HSE06 hybrid DFT gives a Sn_Al center (site 2 of 2) in In3Al2Sb5 (R3m) (1 in every 8 substituted) a ΔE_sub of 1.1 eV.
DFT (PBEsol) predicts that a P_N center in La2ZnN2 (I4/mmm) (1 in every 10 substituted) has a ΔE_sub of 0.8 eV.
optB88-vdW predicts that Te substituting for Sb in In3GaAs2Sb2 (Pmm2) (1 in 8) (remark: doubtful: it includes the strain energy of another functional's geometry) has a ΔE_sub of -0.4 eV.
PET-OMat-S+D3(BJ) (machine-learned potential) predicts that a Si_C center (5-fold site) in CsNaC2 (Pbcm) (1 in every 16 substituted) has a ΔE_sub of 1.4 eV.
DFT (PBEsol) gives a Sr_Cd center in cadmium indate (I4_1/amd) (1 in every 4 substituted) a ΔE_sub of -3.5 eV.
MACE-MPA-0 (machine-learned potential) predicts that a Ge_Ga center (site 2 of 2) in Ga2Al3BN6 (R3) (1 in every 8 substituted) has a ΔE_sub of 1.2 eV.
PET-OMat-S (machine-learned potential) gives Ni substituting for Ta in TaSi2 (P3212) (1 in 9) a ΔE_sub of 2.5 eV.
MS2 predicts that a vanadium dopant on a manganese site in TaMn4Rh (F-43m) (1 in every 16 substituted) (remark: doubtful: it includes the strain energy of another functional's geometry) has a ΔE_sub of -0.4 eV.
MS-PBEl gives a Sr_Ba center in BaLaTe2 (R3m) (1 in every 7 substituted) (remark: doubtful: it includes the strain energy of another functional's geometry) a ΔE_sub of 0.3 eV.
HSE06 hybrid DFT predicts that Mn substituting for Mo (site 1 of 2) in Nb4WMo3 (P4/mmm) (1 in 12) has a ΔE_sub of 1.8 eV.
r²SCAN+rVV10 predicts that Al substituting for In in In2Ga2P3As (Amm2) (1 in 8) has a ΔE_sub of -0.7 eV.
r²SCAN+rVV10 gives an Y_Cr center in chromium gallium carbide MAX phase (P6_3/mmc) (1 in every 16 substituted) (remark: doubtful) a ΔE_sub of -0.9 eV.
r2SCAN meta-GGA gives Ge substituting for C (site 3 of 7) in Hf4Nb2TiC7 (Imm2) (1 in 14) a ΔE_sub of 3.1 eV.
MS-PBEl predicts that Ag substituting for Ir in BaIrNiCu (R3m) (1 in 8) (remark: doubtful: it includes the strain energy of another functional's geometry) has a ΔE_sub of 0.1 eV.
r2SCAN meta-GGA predicts that a Ga_Al center in C11b Cr2Al (I4/mmm) (1 in every 9 substituted) has a ΔE_sub of 0.3 eV.
r2SCAN meta-GGA gives a Ga_Pt center in Sc4Pt2PdCu (R-3m) (1 in every 8 substituted) (remark: doubtful) a ΔE_sub of 1.3 eV.
r²SCAN+D3(BJ)-ATM gives a Mo_Ga center in rhombohedral lanthanum gallate (1 in every 8 substituted) (remark: doubtful: it includes the strain energy of another functional's geometry) a ΔE_sub of 1.3 eV.
HSE06 hybrid DFT predicts that F substituting for O (site 2 of 3) in BaV2O6 (C2/m) (1 in 36) (remark: doubtful: it includes the strain energy of another functional's geometry) has a ΔE_sub of 0.0 eV.
r2SCAN meta-GGA gives a Ge_In center (10-fold site) in Sr3In11 (C2/m) (1 in every 22 substituted) a ΔE_sub of 0.5 eV.
DFT-LDA predicts that a Rb_Fr center (next to 3 Cl and 3 H) in Fr3HCl2 (P-3m1) (1 in every 12 substituted) (remark: doubtful: it includes the strain energy of another functional's geometry) has a ΔE_sub of -0.1 eV.
DFT (PBEsol) predicts that a Sb_V center in Cs2VF6 (Fm-3m) (1 in every 4 substituted) has a ΔE_sub of 3.7 eV.
r2SCAN meta-GGA predicts that Ga substituting for C in ZnCN2 (C2) (1 in 8) has a ΔE_sub of 3.7 eV.
r2SCAN meta-GGA predicts that a Pt_Pd center (next to 6 Au and 6 Pd) in Pd5Au6 (C2/m) (1 in every 15 substituted) has a ΔE_sub of 0.1 eV.
r2SCAN meta-GGA predicts that Ga substituting for Si (site 1 of 2) in PdSi3P4 (I-42m) (1 in 12) has a ΔE_sub of -0.3 eV.
DFT-LDA gives an In_Sc center in Sc2MnS4 (I4_1/amd) (1 in every 8 substituted) (remark: not the ground state; doubtful: it includes the strain energy of another functional's geometry) a ΔE_sub of 3.9 eV.
optB88-vdW gives a Re_Mo center in MoCoGa (F-43m) (1 in every 8 substituted) (remark: doubtful: it includes the strain energy of another functional's geometry) a ΔE_sub of 0.8 eV.
r2SCAN meta-GGA predicts that Sr substituting for Hf (4-fold site) in Hf3Ge2 (P4/mbm) (1 in 18) has a ΔE_sub of 3.1 eV.
mBEEF gives Pb substituting for Al in Ti2Pd9Al (P4/mmm) (1 in 4) (remark: doubtful: it includes the strain energy of another functional's geometry) a ΔE_sub of 1.8 eV.
r2SCAN meta-GGA gives a Cu_Ni center (next to 4 Ir and 8 Ni) in IrRhNi2 (P4mm) (1 in every 16 substituted) (remark: doubtful) a ΔE_sub of 0.1 eV.
r²SCAN+rVV10 predicts that Cd substituting for In (4-fold site) in Pd3In7 (Im-3m) (1 in 28) (remark: doubtful: it includes the strain energy of another functional's geometry) has a ΔE_sub of 0.3 eV.
OFR2 gives an Au_Zn center in B2 YbZn (1 in every 16 substituted) (remark: doubtful: it includes the strain energy of another functional's geometry) a ΔE_sub of -1.3 eV.
DFT-LDA predicts that a Re_Mg center (4-fold site) in magnesium boron nitride (P4/mmm) (1 in every 24 substituted) (remark: doubtful: it includes the strain energy of another functional's geometry) has a ΔE_sub of 4.0 eV.